Relaxed structures from a DFT study of Mn substituting for Si at the (113) twin boundary in C54 TiSi2

They can include metastable forms and reference structures, such as a clean host or a free molecule. Learned potentials proposed many of the starting structures, and made any amorphous part.

A periodic cell (MnSi95Ti48), relaxed in r2SCAN with the first 20 atoms held:
144
Lattice="9.5151 0 0 3.6002 7.5218 0 0 0 28.5201" pbc="T T T"
Si 4.846 6.03 0.62
Si 9.604 6.03 0.62
Si 2.332 2.714 0.798
Si 7.089 2.714 0.798
Si 7.17 7.119 0.988
Si 11.927 7.119 0.988
Ti 4.736 3.611 1.325
Ti 9.494 3.611 1.325
Ti 1.089 0.76 1.959
Ti 5.847 0.76 1.959
Si 5.851 3.106 26.731
Si 10.609 3.106 26.731
Si 4.641 5.986 26.879
Si 9.398 5.986 26.879
Ti 3.598 1.864 27.319
Ti 8.355 1.864 27.319
Si 1.187 0.91 28.019
Si 5.945 0.91 28.019
Ti 2.397 4.916 28.019
Ti 7.155 4.916 28.019
Si 7.084 4.87 2.134
Si 11.841 4.869 2.137
Si 3.509 1.907 2.77
Si 8.267 1.906 2.769
Si 4.756 5.928 3.017
Si 9.516 5.928 3.017
Si 5.897 3.083 3.519
Si 10.654 3.082 3.524
Ti 7.097 7.064 3.668
Ti 11.855 7.064 3.672
Ti 3.488 4.177 4.322
Ti 8.246 4.179 4.317
Si 1.071 0.731 4.502
Si 5.827 0.733 4.499
Si 5.872 5.345 5.134
Si 10.627 5.342 5.139
Si 3.504 1.827 5.284
Si 8.262 1.83 5.282
Si 3.525 6.453 5.862
Si 8.284 6.455 5.856
Ti 5.852 2.979 6.058
Ti 10.613 2.975 6.066
Ti 7.023 0.082 6.65
Ti 2.265 0.085 6.659
Si 3.437 4.139 6.869
Si 8.2 4.146 6.858
Si 4.613 1.242 7.448
Si 9.369 1.235 7.448
Si 5.868 5.244 7.626
Si 10.631 5.245 7.636
Si 2.289 2.348 8.221
Si 7.056 2.353 8.191
Ti 3.456 6.402 8.41
Ti 8.213 6.411 8.403
Ti 4.637 3.499 9.024
Ti 9.391 3.502 9.02
Si 2.205 0.033 9.209
Si 6.949 0.051 9.193
Si 6.98 4.672 9.793
Si 11.727 4.653 9.827
Si 4.643 1.139 9.97
Si 9.405 1.137 9.967
Si 4.668 5.761 10.564
Si 9.421 5.782 10.556
Ti 6.959 2.324 10.722
Ti 2.235 2.289 10.773
Ti 7.029 6.907 11.347
Ti 11.768 6.889 11.321
Si 4.58 3.471 11.602
Si 9.329 3.522 11.595
Si 1.037 0.486 12.146
Si 5.751 0.567 12.154
Si 7.016 4.54 12.314
Si 2.284 4.511 12.392
Si 8.28 1.595 12.627
Si 3.441 1.774 12.948
Ti 4.553 5.678 13.115
Ti 9.246 5.749 13.133
Ti 10.548 2.691 13.734
Ti 5.899 2.722 13.752
Si 11.615 6.789 13.751
Si 6.797 6.962 13.839
Si 1.075 0.208 14.914
Si 8.387 1.477 14.907
Si 6.186 4.871 14.972
Si 10.836 4.884 14.995
Si 5.4 0.67 15.156
Mn 2.961 1.444 15.153
Ti 3.747 3.731 15.579
Ti 8.52 3.847 15.7
Ti 12.212 6.698 16.195
Ti 7.448 6.641 16.285
Si 6.209 2.645 16.408
Si 1.406 2.705 16.351
Si 4.976 5.545 16.996
Si 9.778 5.601 17.048
Si 3.798 1.537 17.26
Si 8.423 1.531 17.288
Ti 1.373 0.428 17.832
Si 2.582 4.418 17.765
Si 7.32 4.433 17.82
Ti 6.107 0.425 17.953
Ti 9.726 3.315 18.538
Ti 4.957 3.338 18.585
Si 12.111 6.759 18.747
Si 7.347 6.795 18.791
Si 2.574 2.163 19.333
Si 7.308 2.167 19.406
Si 4.902 5.694 19.521
Si 9.657 5.663 19.541
Si 9.66 1.048 20.073
Si 4.878 1.068 20.119
Ti 2.537 4.532 20.318
Ti 7.277 4.538 20.339
Ti 6.119 7.445 20.908
Ti 10.881 7.439 20.89
Si 4.918 3.387 21.126
Si 9.682 3.371 21.102
Si 3.751 6.299 21.686
Si 8.507 6.302 21.694
Si 2.454 2.285 21.872
Si 7.216 2.272 21.892
Si 10.798 5.185 22.437
Si 6.039 5.191 22.452
Ti 9.612 1.132 22.643
Ti 4.848 1.133 22.663
Ti 3.671 4.049 23.26
Ti 8.434 4.046 23.25
Si 10.848 7.496 23.442
Si 6.088 7.504 23.451
Si 6.062 2.893 24.071
Si 10.824 2.888 24.061
Si 3.62 6.419 24.204
Si 8.378 6.414 24.209
Si 3.599 1.79 24.781
Si 8.36 1.786 24.774
Ti 6.03 5.242 24.986
Ti 10.789 5.239 24.983
Ti 1.24 0.689 25.585
Ti 5.998 0.69 25.583
Si 3.635 4.052 25.83
Si 8.394 4.051 25.826
Si 7.175 7.056 26.37
Si 11.931 7.056 26.37

A periodic cell (MnSi95Ti48, net moment 3.2 μB), relaxed in r2SCAN with the first 20 atoms held:
144
Lattice="9.5151 0 0 3.6002 7.5218 0 0 0 28.5201" pbc="T T T"
Si 4.846 6.03 0.62
Si 9.604 6.03 0.62
Si 2.332 2.714 0.798
Si 7.089 2.714 0.798
Si 7.17 7.119 0.988
Si 11.927 7.119 0.988
Ti 4.736 3.611 1.325
Ti 9.494 3.611 1.325
Ti 1.089 0.76 1.959
Ti 5.847 0.76 1.959
Si 5.851 3.106 26.731
Si 10.609 3.106 26.731
Si 4.641 5.986 26.879
Si 9.398 5.986 26.879
Ti 3.598 1.864 27.319
Ti 8.355 1.864 27.319
Si 1.187 0.91 28.019
Si 5.945 0.91 28.019
Ti 2.397 4.916 28.019
Ti 7.155 4.916 28.019
Si 2.349 4.866 2.132
Si 7.107 4.866 2.133
Si 3.524 1.891 2.761
Si 8.281 1.893 2.764
Si 4.794 5.922 3.015
Si 9.553 5.92 3.015
Si 5.93 3.07 3.507
Si 10.688 3.071 3.507
Ti 7.142 7.049 3.668
Ti 11.899 7.05 3.669
Ti 3.534 4.157 4.302
Ti 8.292 4.156 4.305
Si 1.129 0.715 4.493
Si 5.888 0.713 4.494
Si 5.933 5.315 5.124
Si 10.689 5.313 5.126
Si 3.578 1.807 5.266
Si 8.338 1.807 5.271
Si 3.602 6.424 5.836
Si 8.36 6.422 5.841
Ti 5.94 2.948 6.046
Ti 10.698 2.946 6.047
Ti 2.354 0.049 6.627
Ti 7.114 0.044 6.628
Si 3.538 4.109 6.842
Si 8.303 4.106 6.849
Si 4.71 1.192 7.417
Si 9.471 1.197 7.434
Si 5.987 5.215 7.615
Si 10.745 5.205 7.625
Si 2.407 2.309 8.177
Si 7.169 2.303 8.168
Ti 3.578 6.362 8.376
Ti 8.341 6.361 8.39
Ti 4.769 3.441 8.971
Ti 9.522 3.443 8.998
Si 2.334 0.004 9.171
Si 10.694 7.514 9.173
Si 2.37 4.604 9.803
Si 7.128 4.608 9.796
Si 4.794 1.083 9.936
Si 9.559 1.069 9.958
Si 4.809 5.726 10.473
Si 9.577 5.713 10.53
Ti 2.365 2.246 10.72
Ti 7.129 2.267 10.695
Ti 7.174 6.825 11.309
Ti 11.909 6.815 11.32
Si 4.746 3.427 11.524
Si 9.505 3.45 11.572
Si 5.972 0.48 12.084
Si 1.218 0.445 12.223
Si 7.285 4.437 12.44
Si 2.52 4.415 12.476
Si 3.736 1.532 12.639
Si 8.455 1.517 12.615
Ti 4.822 5.571 12.942
Ti 9.532 5.698 13.087
Ti 10.702 2.626 13.739
Ti 5.984 2.629 13.752
Si 12.102 6.591 13.78
Si 7.091 6.677 13.762
Si 3.364 1.498 14.915
Si 8.389 1.469 14.9
Si 6.021 4.874 15.039
Mn 4.8 7.515 15.041
Si 10.768 4.795 15.09
Si 5.956 0.458 15.269
Ti 3.626 3.976 15.519
Ti 8.356 3.918 15.59
Si 10.709 2.557 16.34
Ti 7.337 6.762 16.254
Ti 11.891 6.77 16.274
Si 5.99 2.682 16.381
Si 4.81 5.704 16.995
Si 9.586 5.608 17.061
Si 3.58 1.588 17.29
Si 8.308 1.606 17.282
Si 2.406 4.442 17.741
Si 7.167 4.463 17.775
Ti 5.968 0.469 17.944
Ti 1.207 0.488 17.978
Ti 4.817 3.38 18.561
Ti 9.583 3.356 18.566
Si 7.223 6.803 18.776
Si 11.981 6.797 18.784
Si 2.427 2.215 19.392
Si 7.171 2.206 19.393
Si 4.772 5.728 19.522
Si 9.53 5.703 19.547
Si 4.753 1.1 20.111
Si 9.506 1.099 20.121
Ti 2.419 4.569 20.311
Ti 7.168 4.57 20.317
Ti 5.997 7.478 20.901
Ti 10.753 7.473 20.908
Si 4.811 3.412 21.111
Si 9.571 3.412 21.114
Si 3.646 6.324 21.692
Si 8.4 6.322 21.694
Si 2.37 2.314 21.888
Si 7.13 2.31 21.891
Si 5.948 5.21 22.443
Si 10.71 5.209 22.443
Ti 4.777 1.156 22.654
Ti 9.534 1.155 22.66
Ti 3.595 4.07 23.261
Ti 8.352 4.07 23.262
Si 6.028 7.519 23.445
Si 10.784 7.517 23.447
Si 5.996 2.904 24.069
Si 10.754 2.905 24.07
Si 3.569 6.436 24.207
Si 8.327 6.437 24.208
Si 3.548 1.802 24.783
Si 8.305 1.802 24.784
Ti 5.999 5.253 24.977
Ti 10.756 5.252 24.978
Ti 1.197 0.699 25.587
Ti 5.955 0.7 25.587
Si 3.614 4.06 25.83
Si 8.371 4.061 25.831
Si 7.153 7.058 26.374
Si 11.91 7.057 26.375

A periodic cell (MnSi95Ti48, net moment 1.7 μB), relaxed in r2SCAN with the first 20 atoms held:
144
Lattice="9.5151 0 0 3.6002 7.5218 0 0 0 28.5201" pbc="T T T"
Si 4.846 6.03 0.62
Si 9.604 6.03 0.62
Si 2.332 2.714 0.798
Si 7.089 2.714 0.798
Si 7.17 7.119 0.988
Si 11.927 7.119 0.988
Ti 4.736 3.611 1.325
Ti 9.494 3.611 1.325
Ti 1.089 0.76 1.959
Ti 5.847 0.76 1.959
Si 5.851 3.106 26.731
Si 10.609 3.106 26.731
Si 4.641 5.986 26.879
Si 9.398 5.986 26.879
Ti 3.598 1.864 27.319
Ti 8.355 1.864 27.319
Si 1.187 0.91 28.019
Si 5.945 0.91 28.019
Ti 2.397 4.916 28.019
Ti 7.155 4.916 28.019
Si 2.342 4.868 2.135
Si 7.098 4.869 2.131
Si 3.519 1.899 2.763
Si 8.277 1.897 2.762
Si 4.779 5.924 3.015
Si 9.539 5.925 3.014
Si 5.916 3.077 3.51
Si 10.675 3.075 3.513
Ti 7.125 7.057 3.667
Ti 11.883 7.056 3.671
Ti 3.517 4.167 4.315
Ti 8.273 4.167 4.306
Si 1.107 0.72 4.497
Si 5.867 0.724 4.492
Si 5.909 5.33 5.13
Si 10.667 5.326 5.128
Si 3.547 1.818 5.273
Si 8.309 1.82 5.27
Si 8.331 6.438 5.839
Si 3.575 6.435 5.855
Ti 5.909 2.962 6.045
Ti 10.668 2.962 6.054
Ti 2.321 0.062 6.639
Ti 7.08 0.064 6.63
Si 8.261 4.128 6.844
Si 3.507 4.119 6.863
Si 4.676 1.213 7.415
Si 9.43 1.214 7.426
Si 5.94 5.221 7.625
Si 10.709 5.226 7.617
Si 2.364 2.321 8.191
Si 7.121 2.328 8.174
Ti 3.537 6.388 8.416
Ti 8.294 6.385 8.38
Ti 4.712 3.475 9.027
Ti 9.476 3.475 8.986
Si 2.293 0.007 9.189
Si 7.045 0.017 9.175
Si 2.309 4.631 9.81
Si 7.064 4.634 9.798
Si 4.74 1.1 9.92
Si 9.509 1.133 9.943
Si 9.53 5.732 10.495
Si 4.772 5.731 10.569
Ti 2.344 2.282 10.731
Ti 7.085 2.285 10.697
Ti 7.137 6.833 11.316
Ti 11.905 6.85 11.275
Si 9.476 3.474 11.545
Si 4.688 3.493 11.627
Si 5.916 0.43 12.043
Si 1.204 0.486 12.1
Si 7.141 4.396 12.413
Si 2.322 4.58 12.464
Si 3.713 1.532 12.637
Si 8.513 1.544 12.611
Ti 9.339 5.623 13.066
Ti 4.546 5.754 13.172
Ti 6.01 2.509 13.755
Ti 10.741 2.652 13.755
Si 6.971 6.651 13.757
Mn 11.07 7.223 13.765
Si 3.547 1.447 14.906
Si 8.495 1.516 14.907
Si 10.925 4.965 14.897
Si 6.037 4.764 15.015
Si 1.199 0.316 15.198
Si 5.967 0.294 15.406
Ti 3.669 3.854 15.648
Ti 8.436 3.899 15.603
Ti 7.302 6.708 16.227
Ti 12.097 6.763 16.222
Si 6.068 2.607 16.389
Si 1.315 2.664 16.384
Si 4.886 5.614 17.012
Si 9.682 5.602 17.01
Si 3.61 1.559 17.294
Si 8.383 1.573 17.304
Si 7.244 4.43 17.778
Si 2.461 4.454 17.779
Ti 1.271 0.447 17.94
Ti 6.029 0.443 17.984
Ti 4.871 3.336 18.564
Ti 9.631 3.347 18.574
Si 7.274 6.777 18.768
Si 12.036 6.787 18.771
Si 2.468 2.187 19.396
Si 7.233 2.194 19.399
Si 4.824 5.693 19.526
Si 9.577 5.7 19.524
Si 4.798 1.077 20.119
Si 9.562 1.077 20.111
Ti 2.456 4.553 20.323
Ti 7.217 4.552 20.321
Ti 6.042 7.454 20.903
Ti 10.801 7.456 20.904
Si 4.852 3.397 21.115
Si 9.609 3.396 21.119
Si 3.689 6.31 21.689
Si 8.445 6.309 21.691
Si 2.406 2.293 21.89
Si 7.162 2.293 21.893
Si 5.985 5.198 22.445
Si 10.742 5.198 22.446
Ti 4.807 1.141 22.66
Ti 9.565 1.142 22.658
Ti 3.625 4.059 23.26
Ti 8.382 4.059 23.262
Si 6.052 7.507 23.447
Si 10.81 7.508 23.448
Si 6.021 2.899 24.07
Si 10.779 2.897 24.07
Si 3.589 6.427 24.207
Si 8.346 6.426 24.208
Si 3.568 1.794 24.782
Si 8.326 1.794 24.781
Ti 6.012 5.246 24.982
Ti 10.769 5.246 24.982
Ti 1.214 0.694 25.586
Ti 5.972 0.695 25.587
Si 3.623 4.057 25.83
Si 8.38 4.056 25.831
Si 7.162 7.056 26.373
Si 11.919 7.056 26.373

A periodic cell (MnSi95Ti48, net moment 2 μB), relaxed in r2SCAN with the first 20 atoms held:
144
Lattice="9.5151 0 0 3.6002 7.5218 0 0 0 28.5201" pbc="T T T"
Si 4.846 6.03 0.62
Si 9.604 6.03 0.62
Si 2.332 2.714 0.798
Si 7.089 2.714 0.798
Si 7.17 7.119 0.988
Si 11.927 7.119 0.988
Ti 4.736 3.611 1.325
Ti 9.494 3.611 1.325
Ti 1.089 0.76 1.959
Ti 5.847 0.76 1.959
Si 5.851 3.106 26.731
Si 10.609 3.106 26.731
Si 4.641 5.986 26.879
Si 9.398 5.986 26.879
Ti 3.598 1.864 27.319
Ti 8.355 1.864 27.319
Si 1.187 0.91 28.019
Si 5.945 0.91 28.019
Ti 2.397 4.916 28.019
Ti 7.155 4.916 28.019
Si 2.34 4.87 2.13
Si 7.098 4.869 2.132
Si 3.519 1.9 2.764
Si 8.276 1.901 2.764
Si 4.779 5.929 3.013
Si 9.536 5.927 3.015
Si 5.917 3.077 3.512
Si 10.673 3.08 3.508
Ti 7.123 7.06 3.667
Ti 11.881 7.061 3.666
Ti 3.515 4.172 4.303
Ti 8.273 4.17 4.31
Si 1.107 0.727 4.493
Si 5.863 0.724 4.497
Si 5.908 5.332 5.124
Si 10.668 5.335 5.128
Si 3.549 1.825 5.272
Si 8.304 1.82 5.275
Si 3.569 6.45 5.844
Si 8.327 6.444 5.847
Ti 10.657 2.968 6.041
Ti 5.904 2.968 6.051
Ti 2.321 0.07 6.632
Ti 7.073 0.068 6.641
Si 3.491 4.139 6.839
Si 8.261 4.132 6.853
Si 4.677 1.218 7.433
Si 9.424 1.223 7.435
Si 5.938 5.24 7.611
Si 10.694 5.232 7.623
Si 2.361 2.335 8.152
Si 7.12 2.328 8.184
Ti 3.528 6.392 8.395
Ti 8.292 6.39 8.394
Ti 4.711 3.485 8.968
Ti 9.467 3.478 9.015
Si 2.269 0.022 9.182
Si 7.041 0.025 9.202
Si 2.299 4.646 9.799
Si 7.063 4.641 9.781
Si 4.709 1.143 9.969
Si 9.502 1.096 9.965
Si 4.751 5.713 10.533
Si 9.493 5.779 10.562
Ti 2.302 2.288 10.653
Ti 7.072 2.284 10.712
Ti 11.887 6.808 11.336
Ti 7.079 6.891 11.334
Si 4.733 3.413 11.516
Si 9.391 3.499 11.587
Si 1.247 0.527 12.236
Si 5.663 0.621 12.167
Si 7.088 4.514 12.323
Si 2.413 4.357 12.436
Si 8.423 1.508 12.607
Mn 3.358 1.973 12.867
Ti 4.657 5.621 13.073
Ti 9.348 5.74 13.127
Ti 6.028 2.66 13.778
Ti 10.521 2.686 13.813
Si 11.8 6.616 13.758
Si 6.802 6.957 13.791
Si 8.287 1.474 14.897
Si 3.979 1.438 14.963
Si 6.139 4.854 15.008
Si 10.776 4.826 15.086
Si 1.141 0.361 15.207
Si 6.081 0.252 15.253
Ti 3.662 3.848 15.566
Ti 8.436 3.849 15.711
Ti 7.373 6.717 16.248
Ti 12.097 6.721 16.232
Si 1.326 2.618 16.398
Si 6.089 2.642 16.418
Si 4.905 5.583 16.997
Si 9.652 5.61 17.069
Si 3.591 1.573 17.273
Si 8.379 1.559 17.303
Si 2.501 4.416 17.772
Si 7.23 4.451 17.818
Ti 1.28 0.424 17.93
Ti 6.035 0.443 17.969
Ti 4.871 3.331 18.586
Ti 9.636 3.332 18.579
Si 7.285 6.785 18.781
Si 12.034 6.767 18.768
Si 2.478 2.171 19.403
Si 7.238 2.181 19.411
Si 4.834 5.688 19.527
Si 9.593 5.683 19.558
Si 4.806 1.077 20.125
Si 9.567 1.064 20.107
Ti 2.468 4.54 20.319
Ti 7.221 4.547 20.341
Ti 6.048 7.449 20.907
Ti 10.809 7.449 20.907
Si 4.858 3.392 21.128
Si 9.617 3.383 21.123
Si 3.695 6.3 21.692
Si 8.447 6.309 21.701
Si 2.41 2.287 21.897
Si 7.168 2.285 21.899
Si 10.749 5.191 22.445
Si 5.988 5.195 22.454
Ti 4.811 1.139 22.666
Ti 9.57 1.134 22.66
Ti 3.628 4.055 23.266
Ti 8.386 4.055 23.264
Si 6.056 7.505 23.452
Si 10.815 7.501 23.45
Si 6.025 2.896 24.076
Si 10.782 2.893 24.072
Si 3.591 6.423 24.21
Si 8.351 6.422 24.214
Si 3.57 1.793 24.785
Si 8.329 1.791 24.782
Ti 6.015 5.244 24.986
Ti 10.772 5.243 24.983
Ti 1.216 0.692 25.587
Ti 5.975 0.692 25.588
Si 3.624 4.055 25.834
Si 8.382 4.054 25.832
Si 7.162 7.056 26.375
Si 11.921 7.055 26.376

A periodic cell (MnSi95Ti48, net moment 3.4 μB), relaxed in r2SCAN with the first 20 atoms held:
144
Lattice="9.5151 0 0 3.6002 7.5218 0 0 0 28.5201" pbc="T T T"
Si 4.846 6.03 0.62
Si 9.604 6.03 0.62
Si 2.332 2.714 0.798
Si 7.089 2.714 0.798
Si 7.17 7.119 0.988
Si 11.927 7.119 0.988
Ti 4.736 3.611 1.325
Ti 9.494 3.611 1.325
Ti 1.089 0.76 1.959
Ti 5.847 0.76 1.959
Si 5.851 3.106 26.731
Si 10.609 3.106 26.731
Si 4.641 5.986 26.879
Si 9.398 5.986 26.879
Ti 3.598 1.864 27.319
Ti 8.355 1.864 27.319
Si 1.187 0.91 28.019
Si 5.945 0.91 28.019
Ti 2.397 4.916 28.019
Ti 7.155 4.916 28.019
Si 2.341 4.868 2.134
Si 7.099 4.868 2.132
Si 3.52 1.896 2.763
Si 8.278 1.897 2.763
Si 4.782 5.924 3.015
Si 9.541 5.925 3.015
Si 5.918 3.076 3.511
Si 10.676 3.076 3.512
Ti 7.127 7.055 3.668
Ti 11.885 7.056 3.669
Ti 3.52 4.165 4.309
Ti 8.276 4.166 4.307
Si 1.11 0.722 4.496
Si 5.868 0.722 4.495
Si 5.913 5.326 5.129
Si 10.67 5.325 5.128
Si 3.554 1.815 5.271
Si 8.311 1.817 5.269
Si 3.577 6.434 5.845
Si 8.334 6.436 5.845
Ti 5.911 2.96 6.049
Ti 10.67 2.959 6.051
Ti 2.326 0.061 6.638
Ti 7.084 0.061 6.633
Si 8.267 4.123 6.848
Si 3.509 4.122 6.853
Si 4.677 1.212 7.428
Si 9.435 1.21 7.426
Si 5.951 5.223 7.623
Si 10.708 5.225 7.621
Si 2.373 2.321 8.184
Si 7.13 2.323 8.174
Ti 3.541 6.378 8.39
Ti 8.299 6.38 8.391
Ti 4.727 3.465 8.999
Ti 9.481 3.469 8.989
Si 2.291 0.012 9.187
Si 7.045 0.016 9.178
Si 2.319 4.631 9.803
Si 7.078 4.634 9.805
Si 4.743 1.099 9.947
Si 9.496 1.101 9.93
Si 4.765 5.728 10.523
Si 9.523 5.736 10.528
Ti 2.31 2.277 10.723
Ti 7.068 2.284 10.706
Ti 7.119 6.839 11.329
Ti 11.877 6.841 11.312
Si 9.45 3.475 11.546
Si 4.706 3.466 11.573
Si 1.156 0.46 12.113
Si 5.91 0.482 12.106
Si 2.44 4.46 12.432
Si 7.21 4.44 12.458
Si 8.421 1.545 12.604
Si 3.674 1.557 12.643
Ti 4.697 5.668 13.072
Ti 9.457 5.684 13.089
Ti 10.683 2.611 13.627
Ti 5.95 2.614 13.748
Si 11.827 6.642 13.745
Si 7.06 6.66 13.769
Si 3.36 1.485 14.914
Si 8.375 1.53 14.886
Si 1.137 0.243 15.001
Si 6.003 4.816 15.047
Si 10.796 4.735 15.057
Si 5.977 0.401 15.248
Ti 8.354 3.959 15.543
Ti 3.652 3.903 15.586
Ti 7.332 6.732 16.237
Ti 12.052 6.75 16.203
Mn 1.274 2.535 16.319
Si 6.036 2.642 16.375
Si 4.842 5.596 17.03
Si 9.645 5.579 17.037
Si 3.589 1.585 17.291
Si 8.423 1.607 17.273
Si 2.422 4.388 17.773
Si 7.223 4.436 17.779
Ti 6.02 0.454 17.92
Ti 1.256 0.396 17.958
Ti 4.864 3.34 18.571
Ti 9.602 3.369 18.617
Si 7.264 6.785 18.766
Si 12.022 6.771 18.755
Si 2.427 2.213 19.351
Si 7.234 2.183 19.383
Si 4.81 5.694 19.537
Si 9.585 5.71 19.548
Si 4.801 1.075 20.105
Si 9.539 1.081 20.106
Ti 2.454 4.559 20.326
Ti 7.217 4.552 20.317
Ti 6.034 7.46 20.895
Ti 10.8 7.462 20.904
Si 4.846 3.393 21.113
Si 9.61 3.401 21.138
Si 3.682 6.313 21.695
Si 8.436 6.315 21.694
Si 2.404 2.298 21.877
Si 7.155 2.298 21.889
Si 5.977 5.2 22.44
Si 10.738 5.206 22.449
Ti 4.801 1.145 22.653
Ti 9.561 1.144 22.658
Ti 3.621 4.061 23.26
Ti 8.374 4.063 23.266
Si 6.047 7.512 23.443
Si 10.805 7.512 23.449
Si 6.017 2.897 24.069
Si 10.779 2.9 24.066
Si 3.586 6.428 24.209
Si 8.344 6.431 24.208
Si 3.565 1.795 24.78
Si 8.324 1.797 24.783
Ti 6.01 5.248 24.979
Ti 10.767 5.248 24.983
Ti 1.212 0.696 25.585
Ti 5.97 0.696 25.587
Si 3.621 4.057 25.83
Si 8.379 4.058 25.832
Si 7.16 7.057 26.373
Si 11.918 7.056 26.375

A periodic cell (MnSi95Ti48, net moment 2.5 μB), relaxed in r2SCAN with the first 20 atoms held:
144
Lattice="9.5151 0 0 3.6002 7.5218 0 0 0 28.5201" pbc="T T T"
Si 4.846 6.03 0.62
Si 9.604 6.03 0.62
Si 2.332 2.714 0.798
Si 7.089 2.714 0.798
Si 7.17 7.119 0.988
Si 11.927 7.119 0.988
Ti 4.736 3.611 1.325
Ti 9.494 3.611 1.325
Ti 1.089 0.76 1.959
Ti 5.847 0.76 1.959
Si 5.851 3.106 26.731
Si 10.609 3.106 26.731
Si 4.641 5.986 26.879
Si 9.398 5.986 26.879
Ti 3.598 1.864 27.319
Ti 8.355 1.864 27.319
Si 1.187 0.91 28.019
Si 5.945 0.91 28.019
Ti 2.397 4.916 28.019
Ti 7.155 4.916 28.019
Si 2.348 4.868 2.131
Si 7.104 4.868 2.132
Si 3.524 1.895 2.762
Si 8.281 1.896 2.76
Si 4.792 5.925 3.014
Si 9.549 5.925 3.015
Si 5.926 3.074 3.509
Si 10.683 3.077 3.505
Ti 7.137 7.054 3.668
Ti 11.895 7.056 3.664
Ti 3.529 4.164 4.302
Ti 8.288 4.164 4.305
Si 1.124 0.722 4.49
Si 5.881 0.72 4.493
Si 5.927 5.321 5.126
Si 10.685 5.328 5.129
Si 3.571 1.817 5.268
Si 8.326 1.818 5.266
Si 3.595 6.434 5.833
Si 8.354 6.431 5.843
Ti 10.689 2.962 6.038
Ti 5.931 2.956 6.05
Ti 2.348 0.056 6.622
Ti 7.104 0.058 6.627
Si 3.534 4.124 6.842
Si 8.289 4.118 6.848
Si 4.703 1.199 7.423
Si 9.461 1.208 7.41
Si 5.98 5.222 7.623
Si 10.746 5.221 7.63
Si 2.392 2.327 8.152
Si 7.155 2.318 8.178
Ti 3.567 6.38 8.377
Ti 8.33 6.37 8.392
Ti 4.76 3.454 8.982
Ti 9.505 3.465 8.99
Si 2.321 0.006 9.165
Si 7.075 0.011 9.166
Si 2.372 4.638 9.839
Si 7.108 4.632 9.809
Si 4.767 1.095 9.947
Si 9.524 1.106 9.92
Si 4.763 5.731 10.521
Si 9.57 5.729 10.539
Ti 2.351 2.251 10.655
Ti 7.098 2.288 10.72
Ti 7.138 6.849 11.329
Ti 11.907 6.865 11.292
Si 4.7 3.495 11.555
Si 9.587 3.475 11.591
Si 1.163 0.464 12.04
Si 5.923 0.489 12.114
Mn 2.44 4.331 12.505
Si 7.275 4.424 12.46
Si 8.463 1.548 12.624
Si 3.608 1.623 12.66
Ti 4.768 5.694 13.072
Ti 9.496 5.682 13.097
Si 11.902 6.549 13.741
Ti 10.675 2.463 13.827
Ti 5.918 2.634 13.768
Si 7.163 6.617 13.771
Si 3.51 1.449 14.915
Si 8.275 1.464 14.895
Si 10.854 4.73 14.999
Si 6.042 4.81 15.077
Si 5.964 0.384 15.231
Si 1.166 0.369 15.362
Ti 3.649 3.869 15.641
Ti 8.402 3.891 15.592
Ti 7.292 6.738 16.239
Ti 12.007 6.741 16.228
Si 1.266 2.636 16.443
Si 6.023 2.632 16.404
Si 4.839 5.624 17.039
Si 9.622 5.594 17.03
Si 3.578 1.572 17.303
Si 8.334 1.583 17.29
Si 2.431 4.445 17.789
Si 7.2 4.429 17.78
Ti 5.988 0.445 17.935
Ti 1.23 0.452 17.977
Ti 4.834 3.348 18.578
Ti 9.588 3.347 18.59
Si 7.24 6.784 18.775
Si 11.998 6.791 18.772
Si 2.439 2.195 19.41
Si 7.193 2.185 19.399
Si 4.79 5.697 19.545
Si 9.547 5.699 19.538
Si 4.77 1.078 20.112
Si 9.52 1.086 20.126
Ti 2.429 4.558 20.329
Ti 7.186 4.554 20.323
Ti 6.012 7.459 20.908
Ti 10.769 7.458 20.908
Si 4.826 3.396 21.122
Si 9.584 3.401 21.128
Si 3.658 6.313 21.698
Si 8.416 6.31 21.695
Si 2.383 2.295 21.898
Si 7.139 2.296 21.894
Si 5.96 5.199 22.447
Si 10.718 5.201 22.451
Ti 4.788 1.141 22.66
Ti 9.545 1.143 22.665
Ti 3.603 4.061 23.265
Ti 8.36 4.061 23.266
Si 6.036 7.507 23.45
Si 10.793 7.51 23.45
Si 6.003 2.897 24.071
Si 10.761 2.899 24.074
Si 3.577 6.428 24.213
Si 8.334 6.428 24.211
Si 3.554 1.795 24.784
Si 8.311 1.796 24.785
Ti 6.004 5.245 24.982
Ti 10.762 5.246 24.983
Ti 1.202 0.696 25.588
Ti 5.96 0.695 25.588
Si 3.618 4.056 25.833
Si 8.375 4.057 25.832
Si 7.155 7.056 26.375
Si 11.913 7.056 26.376
